When Hf-site Cu (CuHf) in hafnon (hafnium silicate) (charge 0, spin 3/2, about Cs symmetry, nucleus: O with 1 Si at 1.63 Å, 1 Cu at 1.99 Å and 1 Hf at 2.14 Å, 1.99 Å from the atom with the most spin, mean of 2 alike) is calculated with r²SCAN on HSE06 geometries (remark: a lower, rearranged state exists; the ground state is unsure; in a test radical the isotropic part was over 25% off the all-electron value), the isotropic ¹⁷O HFCC is -21.7 MHz and the ¹⁷O anisotropic HFCC A_aniso (A∥ = A_iso + 2A_aniso) is -13.1 MHz.

We ran DD-PBE0 on HSE06 geometries on Zn-site Re (ReZn) in wurtzite zinc oxide (charge +3, spin 1, about C3v symmetry, nucleus: O with 1 Re at 2.00 Å and 3 Zn at 2.09 Å, 2.0 Å from the atom with the most spin) and found that its isotropic ¹⁷O HFCC is -3.43 MHz, its ¹⁷O anisotropic HFCC A_aniso (A∥ = A_iso + 2A_aniso) is 5.31 MHz, its ¹⁷O NQCC is -2.61 MHz and its atomic spin population (Voronoi partitioning) is 0.123 electrons.

We ran r²SCAN on HSE06 geometries on Ir in an interstitial position (Ir_i) in α-aluminum oxide (No. 167) (charge -2, spin 1/2, about C1 symmetry, nucleus: O with 4 Al at 1.88 to 2.02 Å, 2.51 Å from the atom with the most spin) (remark: a lower, rearranged state exists; in a test radical the isotropic part was over 25% off the all-electron value) and found that its isotropic ¹⁷O HFCC is -132 MHz and its ¹⁷O anisotropic HFCC A_aniso (A∥ = A_iso + 2A_aniso) is -14.2 MHz.

When the N–Al complex (NO–AlHf) in HZO (No. 7) (polar orthorhombic phase, Hf and Zr in alternate (001) planes, charge +3, spin 1/2, on the O site with 2 Hf and 1 Zr at a mean 2.11 Å, about C1 symmetry, nucleus: O with 1 N at 1.34 Å and 2 Zr at 2.22 to 2.32 Å, 1.34 Å from the atom with the most spin) is calculated with PBEsol on HSE06 geometries, the isotropic ¹⁷O HFCC is -6.17 MHz, the ¹⁷O anisotropic HFCC A_aniso (A∥ = A_iso + 2A_aniso) is -22.6 MHz, the ¹⁷O NQCC is -12.0 MHz and the atomic spin population (Voronoi partitioning) is 0.133 electrons.

When Ga-site Mo (MoGa) in β-gallium(III) oxide (charge 0, spin 3/2, on the Ga site with 6 O at a mean 2.00 Å, about Cs symmetry, nucleus: O with 2 Ga at 1.82 Å and 1 Mo at 2.06 Å, 2.06 Å from the atom with the most spin) is calculated with HSE06 hybrid DFT, the isotropic ¹⁷O HFCC is 1.75 MHz, the ¹⁷O anisotropic HFCC A_aniso (A∥ = A_iso + 2A_aniso) is -1.76 MHz, the ¹⁷O NQCC is 6.06 MHz, the ηQ is 0.30, the atomic spin population (Voronoi partitioning) is 0.093 electrons and the s-projected spin magnetization within the atom's PAW sphere is -0.001 electrons.

We ran HSE06 hybrid DFT on the Ti–F complex (TiMg–FO) in B1 magnesium oxide (charge 0, spin 3/2, about Cs symmetry, nucleus: O with 5 Mg at 2.05 to 2.11 Å and 1 Ti at 2.23 Å, 2.23 Å from the atom with the most spin) and found that its isotropic ¹⁷O HFCC is -2.12 MHz, its ¹⁷O anisotropic HFCC A_aniso (A∥ = A_iso + 2A_aniso) is 0.68 MHz, its ¹⁷O NQCC is -0.27 MHz, its ηQ is 0.41, its atomic spin population (Voronoi partitioning) is 0.043 electrons and its s-projected spin magnetization within the atom's PAW sphere is 0.001 electrons.

When the Zr–Y complex (ZrHf–YHf) in monoclinic hafnia (charge +1, spin 1, about C1 symmetry, nucleus: O with 2 Hf at 2.15 to 2.17 Å and 1 Y at 2.37 Å, with the most spin) is calculated with r²SCAN on HSE06 geometries (remark: in a test radical the isotropic part was over 25% off the all-electron value), the isotropic ¹⁷O HFCC is -40.7 MHz and the ¹⁷O anisotropic HFCC A_aniso (A∥ = A_iso + 2A_aniso) is -51.9 MHz.

When Cr on Zr's site in monoclinic ZrO2 (P21/c) (charge -2, spin 2, about C1 symmetry, nucleus: O with 3 Zr at 2.07 to 2.16 Å, 2.78 Å from the atom with the most spin) is calculated with r²SCAN on HSE06 geometries (remark: in a test radical the isotropic part was over 25% off the all-electron value), the isotropic ¹⁷O HFCC is -5.18 MHz and the ¹⁷O anisotropic HFCC A_aniso (A∥ = A_iso + 2A_aniso) is -0.74 MHz.

We ran HSE06 hybrid DFT on Ge-site Ir (IrGe) in rutile germania (charge 0, spin 1/2, about D2h symmetry, nucleus: O with 2 Ge at 1.88 Å and 1 Ir at 1.94 Å, 1.94 Å from the atom with the most spin, mean of 2 alike) and found that its isotropic ¹⁷O HFCC is -6.72 MHz, its ¹⁷O anisotropic HFCC A_aniso (A∥ = A_iso + 2A_aniso) is -14.9 MHz, its ¹⁷O NQCC is 6.88 MHz, its ηQ is 0.27, its atomic spin population (Voronoi partitioning) is 0.087 electrons and its s-projected spin magnetization within the atom's PAW sphere is 0.001 electrons.

When the N–Hf complex (NO–HfY) in C-type yttria (charge +1, spin 1/2, on the Y site with 6 O at a mean 2.28 Å, about C1 symmetry, nucleus: O with 1 Hf at 2.11 Å and 3 Y at 2.36 to 2.38 Å, 2.77 Å from the atom with the most spin) is calculated with PBEsol on HSE06 geometries, the isotropic ¹⁷O HFCC is -16.4 MHz, the ¹⁷O anisotropic HFCC A_aniso (A∥ = A_iso + 2A_aniso) is -11.4 MHz, the ¹⁷O NQCC is 1.07 MHz and the atomic spin population (Voronoi partitioning) is 0.072 electrons.